{"compound": "an adlayer of atomic F on Al-terminated D023-ZrAl3(110)", "system": "1.47 nm² cell", "method": "rev-vdW-DF2", "remark": "the surface itself rearranges; may be far too high, as forms that rebuild the surface were set aside", "work function at a coverage of 14.3 per nm² [eV]": 4.79, "layer-averaged Bader charge of the adsorbates at a surface density of 14.3 nm⁻² [e]": -0.92, "work function at a coverage of 16.3 per nm² [eV]": 5.13, "layer-averaged Bader charge of the adsorbates at a surface density of 16.3 nm⁻² [e]": -0.91}
{"compound": "bare Pt(111) surface", "system": "ordered monolayer of the carboxylic acid C13H10O2 (R-COOH → RCOO* + ½ H2, R = biphenyl-4-yl), 5 molecules per square nanometre, with 2 in the computational cell", "method": "BEEF-vdW on rev-vdW-DF2 geometries", "remark": "not checked against measurements", "ΔE_rxn per molecule (vs uncoated surface + gas, negative if favourable) [eV]": -0.22, "WF of the uncoated surface [eV]": 5.92}
{"compound": "rutile SnO2", "space_group": "P42/mnm", "system": "Sb on Sn's site next to Zn on Sn's site, in its lowest form at each charge", "method": "DD-r2SCAN", "remark": "the supercell may bias an open shell's anisotropy; not checked against measurements", "strain derivative of the formation energy in charge state 0 under tensile biaxial strain in the (001) plane [meV/%]": -2, "slope of defect formation energy vs. axial tensile strain, uniaxial stress in the [100] direction, q = 0 [meV/%]": 0}
{"compound": "gas-phase dissociation MnCp(CO)(CNMe)⁻ → MnCp(CO)⁻ + CNMe", "system": "CNMe: methyl isocyanide", "method": "ωB97M-V//ωB97X-D3(BJ)", "remark": "not checked against measurements; spin-contaminated", "D(0 K) [eV]": 1.37}
{"compound": "surface-hydroxylated bixbyite-structured In2O3(111) bearing 3.4 bridge-bonded OH per nm²", "system": "N atom (in C9H17N2Zr; bonded to 2 C and Zr) of the adsorbed product of the step O-H* + ZrCp(NMe2)3 → O-Zr(C5H5)(NMe2)2* + HNMe2, adsorbate coverage of 0.56 per nm²", "method": "HSE06 ΔSCF on r2SCAN+rVV10 geometries", "remark": "its lab check passed, but had no case like this; the product may have lower forms", "E_B(N 1s) (adsorbate-free surface E_vac = 0, calibrated to one experimental line) [eV]": 402.60}
{"compound": "AlH(CH3)2(ads) → Al(CH3)2(ads) + H(ads) on Al-terminated RuAl(100), CH3-precovered at 6.5 nm⁻²", "system": "periodic surface cell of 1.07 square nanometres", "method": "RPBE//rev-vdW-DF2", "remark": "this method puts whole depositions too far uphill; the layer rearranges into a higher form than its reference, and a lower one may exist; an adsorbed state may be short-lived", "reaction energy with each species adsorbed separately [eV]": 0.56}
{"compound": "clean (10-10) surface of GaN", "system": "surface Ga atom (bonded to 3 N, and to S of the adsorbate; 0.1 Å below the adsorbate-free surface's top heavy atom) beside intact adsorbed EtSH, adsorbate coverage of 1.01 per nm²", "method": "HSE06 ΔSCF on r2SCAN+rVV10 geometries", "remark": "its lab check passed, but had no case like this; its calibration, in a metal, may not carry over; at best metastable, as a reacted form is lower", "E_B(Ga 2p3/2) (adsorbate-free surface E_vac = 0, calibrated to one experimental line) [eV]": 1121.94}
{"compound": "Mn diffusion along the coincidence interface of Cu(111) with two sheets of 2H-MoS2", "system": "lattices matched 19:12 by surface cells, in-plane rotation 6.6°, MoS2 lattice strained to fit by -0.2% and -0.2%", "method": "RPBE+D4", "remark": "the same calculation in r2SCAN missed its lab check; an idealized interface", "Q along [-101] (formation + migration) [eV]": 1.62, "Q along [1-21] (formation + migration) [eV]": 1.62, "activation energy difference relative to bulk diffusion, along the easiest direction [eV]": -0.84, "ΔQ + E_seg for the direction of lowest activation energy, with ΔQ = Q_gb − Q_bulk [eV]": -0.92}
{"compound": "Pt(CH3)2(CO)2 adsorbed on Si-terminated PtSi(011) (axes b < a < c) with 5.7 I per nm² adsorbed beforehand", "system": "periodic surface cell of 1.58 square nanometres", "method": "rev-vdW-DF2", "remark": "this method missed its lab check on clean surfaces; the surface itself rearranges; it may split as it lands; it binds differently on the clean surface", "adsorption energy penalty vs. the clean surface (positive = weaker binding) [eV]": 0.92}
{"compound": "Mo3Si", "space_group": "Pm-3n", "system": "interstitial P, another low site, P next to 5 Mo and 2 Si, host Mo displaced off the lattice sites, 1.22 Å from the nearest ideal Mo site", "method": "RPBE on rescaled r2SCAN geometries", "remark": "not checked against measurements", "relative energy above the r2SCAN lowest-energy site, where P has 1 Si and 3 Mo nearest neighbors and host Si atoms are relaxed off their lattice sites, no ZPE [eV]": 0.08}
{"compound": "amorphous multicomponent oxide with In, Ga and Zn cations in a mole ratio of 2:1:2", "system": "O atom (neighbours Zn at 1.98 Å (which has 4 O), Zn at 2.02 Å (5 O), In at 2.11 Å (6 O), In at 2.22 Å (6 O); 3.86 Å from the defect) at interstitial H (charge -1; as H on metal; nearest metals In at 1.8 Å, Zn at 1.9 Å, Ga at 2.7 Å, Zn at 2.8 Å and In at 3.6 Å)", "method": "LAK ΔSCF on r2SCAN geometries", "remark": "not checked against measurements; a learned potential made the glass; usually not the lowest form at this charge; includes a lasting rearrangement of the glass; without the cell's charged background, about 0.2 eV higher per unit of positive charge", "O 1s core-level shift (CLS) from the mean O binding energy in the pristine film [eV]": -0.64}
{"compound": "isolated Pb atom adsorbed on the basal plane of single-layer 1T-ZrS2", "method": "PBEsol", "remark": "the same calculation in r2SCAN+rVV10 missed its lab check on barriers", "minimum activation energy for surface diffusion by hopping [eV]": 0.418}
{"compound": "amorphous multicomponent oxide with In, Ga and Zn cations in a mole ratio of 1:3:2", "system": "O atom (bonded to 2 Ga and 1 Zn; 3.87 Å from the defect) at an O vacancy (charge +2; the missing O was bonded to 3 Ga; nearest metals Ga at 1.9 Å, Ga at 2.1 Å, Ga at 2.4 Å, Ga at 3.3 Å and Ga at 3.3 Å)", "method": "r2SCAN", "remark": "not checked against measurements; a learned potential made the glass; includes a lasting rearrangement of the glass; without the cell's charged background, about 0.2 eV higher per unit of positive charge; with the core hole its sign may differ", "initial-state O 1s core-level shift (CLS) from the mean O binding energy in the defect-free film [eV]": -0.04, "initial-state O 1s core-level binding energy shift relative to the same atom in the defect-free structure [eV]": -0.56}
{"compound": "MoO2Cl2 adsorbed on TiN(111), with a full layer of F in the places of the next N", "system": "coverage 1.08 per nm², intact", "method": "vdW-DF2", "remark": "partly dissociated, with a bond stretched by over 18%; an idealized termination; at best metastable, as a reacted form is lower in r2SCAN+rVV10; a bond of the surface opens", "shortest O-Ti bond length between adsorbate and surface [Å]": 2.01}
{"compound": "freestanding (111)-oriented Hf0.5Zr0.5O2 thin film 6 cation layers thick, cut from the ferroelectric orthorhombic Pca2_1 phase", "system": "polar axis c, Hf and Zr in alternate planes, with 1 × (OH⁻ added on the positive face and H⁺ added on the negative face), doped with 2 Y for Hf and 1 O vacancy per 45 Å² cell, dopants in the outermost cation layer at the polarization's positive face", "method": "r2SCAN on r2SCAN+rVV10 geometries", "remark": "not checked against measurements; includes a lasting rearrangement of the host", "E_sol (from bixbyite Y2O3, releasing m-HfO2) [eV per Y]": -0.840}
{"compound": "amorphous Si2N2O functionalized with 1.7 NH2, 3.4 OH and 3.4 NH nm⁻², plus 3.4 adsorbed HF nm⁻²", "system": "removal of one surface atom as NH3(g), in-plane supercell area: 1.18 nm2", "method": "RPBE//r2SCAN+rVV10", "remark": "not checked against measurements; a rebuilt layer, which a real surface needn't reach; an upper bound; one patch of a glass that a learned potential made; the starting surface has a lower form", "energy of removal at the most favourable site found, using surface ligands where any are needed [eV]": 0.34}